BaSr, (010) film, about 13 Å thick ({110} on the underlying cubic axes), with K for the outermost Ba; DFT (PBEsol); theoretical band gap E$_g$ 0.00 eV
triclinic K$_4$Na$_2$Al$_2$As$_3$P [No. 1], neutral antisite As on the Al sublattice, relative to the pure elements, supercell of 24 atoms; r2SCAN meta-GGA (remark: doubtful: it includes the strain energy of another functional's geometry); E$_f$ 2.13 eV
hexagonal Ni$_6$Cu$_2$AgIn$_3$ [No. 187]; DFT (PBEsol); N(E) within ~0.4 eV of E$_F$ 0.735 states/eV per atom; excess enthalpy over a mechanical mixture of P-6m2 Ni$_2$AgIn and P-6m2 Ni$_2$CuIn 8.158 meV atom⁻¹
Sn4SeS7 [R3m]; r2SCAN meta-GGA (remark: doubtful: it includes the strain energy of another functional's geometry); excess enthalpy over a mechanical mixture of Fd-3m SnS$_2$ and Fd-3m SnSe$_2$ 2.775 meV atom⁻¹